## Ba3Al4O9 (P-1), chlorine replacing oxygen, Wyckoff site 2i, x = 0.04, y = 0.79, z = 0.37
r²SCAN with HSE06 band edges results
remark: further charges may be stable
unpaired electron count at charge +1: 0.00
unpaired electron count at charge 0: 1

## PbFCl-type NdSF, nitrogen replacing sulfur
r²SCAN with HSE06 band edges results
remark: further charges may be stable
unpaired electron count at charge +2: 1
unpaired electron count at charge 0: 1
unpaired electron count at charge -1: 0.00

## Zn4B6O13 (I-43m), interstitial Zn
r²SCAN with HSE06 band edges results
remark: further charges may be stable
unpaired electron count at charge +2: 0.00
unpaired electron count at charge +1: 1
unpaired electron count at charge 0: 0.00

## MgBe2Te3 (Cc), I on Te's site, site 4a at 0.36 0.4 0.1
r²SCAN+rVV10 with HSE06 band edges results
unpaired electron count at charge +1: 0.00
unpaired electron count at charge 0: 1
unpaired electron count at charge -1: 0.00